Compound; System; Functional; Remark; Result
a-MoO3 with 4.1 OH/nm² (Mo native oxide model); "MoCl5 adsorbed on a full inhibitor layer of butylphosphonic acid (bound by BuPO3H2 + OH* → PC4H10O3* + H2O; 3.4 per nm²), simulation cell cross-section 1.46 nm²"; rev-vdW-DF2//r²SCAN+rVV10; "not checked against measurements; includes a rearrangement of the surface; one patch of a glass that a learned potential made"; adsorption energy for molecular (undissociated) adsorption, negative if favorable -0.99 eV
Cu(111) (clean surface); "reaction [C4H9S]* + Cu(hfac)2 → hfac* + [C4H9S]Cu(hfac) (Cu(hfac)2 = bis(hexafluoroacetylacetonato)copper) at a full inhibitor layer of butanethiol (bound by BuSH → C4H9S* + ½ H2; 6.1 per nm²), less one molecule per cell,, at a gas pressure of 10 Pa, in a 1.48 nm² simulation cell"; transition-state theory on r²SCAN+rVV10; "not checked against measurements; a surface atom is drawn up, over an unknown barrier; from a constrained structure, not a true saddle; the adsorbed precursor is ionized, so this holds only at about one per cell; with estimated vibrations"; "Arrhenius activation energy referenced to the adsorbed state at 250 °C 2.41 eV; log10 of the attempt frequency for reaction from the adsorbed state in s⁻¹ at 250 °C 14.0; log10 of the rate constant from the adsorbed state in s⁻¹ at 250 °C -9.2"
Mo(110) (clean surface); "(tert-butylimido)tris(dimethylamido)tantalum adsorbed on a full inhibitor layer of aniline (bound by aniline → C6H6N* + ½ H2; 2.6 per nm²), less one molecule per cell,, simulation cell cross-section 1.54 nm²"; rev-vdW-DF2//r²SCAN+rVV10; "not checked against measurements; its electronic state is in doubt"; adsorption energy for molecular (undissociated) adsorption, negative if favorable -0.95 eV
Ru(0001)-(2×2)-O (0.25 ML, hcp sites); "tetrakis(dimethylamido)hafnium adsorbed on a full inhibitor layer of (dimethylamino)trimethylsilane (bound by SiMe3(NMe2) → SiC3H9* + C2H6N*; 1.1 per nm²), simulation cell cross-section 1.76 nm²"; r²SCAN+rVV10; not checked against measurements; adsorption energy for molecular (undissociated) adsorption, negative if favorable -1.02 eV
clean, unfunctionalized surface of amorphous Al2O3; reaction Mo(PhEt)2 → Mo(PhEt)* + PhEt (Mo(PhEt)2 = bis(ethylbenzene)molybdenum), at a gas pressure of 10 Pa, in a 1.11 nm² simulation cell; transition-state theory on optB88-vdW//r²SCAN+rVV10; "r2SCAN+rVV10 missed its lab check on sticking probabilities; a lower path may exist; crowded by its periodic images; from a constrained structure, not a true saddle; includes a rearrangement of the surface; one patch of a glass that a learned potential made; with estimated vibrations"; "Arrhenius activation energy referenced to the adsorbed state at 250 °C 1.31 eV; log10 of the rate constant from the adsorbed state in s⁻¹ at 250 °C -1.5"
wz-CoO(0001) with 5.7 bridging OH nm⁻², as a model of the native oxide on cobalt; "reaction MoO2Cl2 → MoO2Cl* + Cl* at a full inhibitor layer of butanethiol (bound by BuSH + OH* → C4H9S* + H2O; 5.7 per nm²), less one molecule per cell,, simulation cell cross-section 1.40 nm²"; rev-vdW-DF2//r²SCAN+rVV10; "not checked against measurements; a product has no bond to the surface, and might desorb; a surface atom is drawn up, over an unknown barrier; this method nearly closes the oxide's gap"; adsorbed-product state energy with respect to the isolated reactants -0.96 eV
clean (100) surface of TiN; "bis(acetylacetonato)dioxomolybdenum adsorbed on a full inhibitor layer of butanethiol (bound by BuSH → C4H9S* + ½ H2; 5.6 per nm²), simulation cell cross-section 1.78 nm²"; r²SCAN+rVV10; "not checked against measurements; its electronic state is in doubt; the reference layer relaxed to a lower form"; adsorption energy for molecular (undissociated) adsorption, negative if favorable -0.62 eV
methylated amorphous SiO2 with 2.8 × 10¹⁴ Si-CH3/cm² and 1.4 × 10¹⁴ OH/cm² (SiOCH model); "reaction O-H* + AlHMe2 → O-AlMe2* + H2 (AlHMe2 = hydridodimethylaluminium) at a full inhibitor layer of (dimethylamino)trimethylsilane (bound by SiMe3(NMe2) + H* → SiC3H9* + C2H7N; 0.7 per nm²), simulation cell cross-section 1.45 nm²"; r²SCAN+rVV10; "one patch of a glass that a learned potential made; the slab may have a lower form"; "interatomic distance of the reacting H–H pair in the TS geometry 1.13 Å; Al–O distance between the reacting atoms in the transition state 1.95 Å; O–H distance between the reacting atoms in the transition state 1.18 Å; Al–H distance between the reacting atoms in the transition state 1.72 Å"
amorphous TiO2 at an OH density of 4.1 per nm² on which Ru(cymene)(chd) has bound as O-Ru(cymene)(chd·H)* by taking H from a surface O-H*; reaction Ru(cymene)(chd·H)* + H2 → RuH(cymene)* + chd·H2, at a gas pressure of 10 Pa, in a 1.46 nm² simulation cell; transition-state theory on optB88-vdW//r²SCAN+rVV10; "not checked against measurements; a lower path may exist; an approximate top, which may be no true saddle; one patch of a glass that a learned potential made"; "Arrhenius activation energy referenced to the adsorbed state at 250 °C 1.12 eV; log10 of the rate constant from the adsorbed state in s⁻¹ at 250 °C -0.3; log10(k_−1/s⁻¹) for the reverse step at 250 °C 5.5; log10 of the reactive sticking coefficient at 250 °C -13.1"
W(110) (clean surface); "reaction Mo(cht)(CO)3 → C10H7MoO3* + H* (by C-H scission; Mo(cht)(CO)3 = tricarbonyl(cycloheptatriene)molybdenum) at a full inhibitor layer of pyridine (bound by pyridine → C5H4N* + ½ H2; 4.7 per nm²), at a gas pressure of 10 Pa, in a 1.48 nm² simulation cell"; transition-state theory on optB88-vdW//r²SCAN+rVV10; "not checked against measurements; a product has no bond to the surface, and might desorb; the inhibitors move aside, over an unknown barrier; the reference layer relaxed to a lower form; with estimated vibrations"; "common logarithm of the net per-site reaction rate in s⁻¹ at 150 °C, competition from other reactions ignored -28.6; common logarithm of the net per-site reaction rate in s⁻¹ at 250 °C, competition from other reactions ignored -24.1; common logarithm of the net per-site reaction rate in s⁻¹ at 350 °C, competition from other reactions ignored -20.9"
bare NiAl(110); "reaction Ru(EtCp)2 → C14H17Ru* + H* (by C-H scission; Ru(EtCp)2 = bis(ethylcyclopentadienyl)ruthenium) at a full inhibitor layer of aniline (bound by aniline → C6H6N* + ½ H2; 4.3 per nm²), less one molecule per cell,, 0.92 nm² cell"; optB88-vdW//r²SCAN+rVV10; not checked against measurements; "transition-state energy referenced to the reactants at infinite separation 0.93 eV; transition-state energy difference between the inhibited and uninhibited surfaces (inhibited − uninhibited, each at its best site) 0.97 eV; adsorbed-product state energy with respect to the isolated reactants -0.40 eV"
bare W-terminated (0001) surface of WC; "reaction Ru(tmm)(CO)3 → C7H5O3Ru* + H* (by C-H scission; Ru(tmm)(CO)3 = tricarbonyl(trimethylenemethane)ruthenium) at a full inhibitor layer of aniline (bound by aniline → C6H6N* + ½ H2; 3.4 per nm²), less one molecule per cell,, simulation cell cross-section 0.88 nm²"; optB88-vdW//r²SCAN+rVV10; "not checked against measurements; the layer has a lower form"; "transition-state energy referenced to the reactants at infinite separation -1.36 eV; barrier height measured from the adsorbed state 0.34 eV; transition-state energy difference between the inhibited and uninhibited surfaces (inhibited − uninhibited, each at its best site) 3.61 eV; adsorbed-product state energy with respect to the isolated reactants -2.37 eV"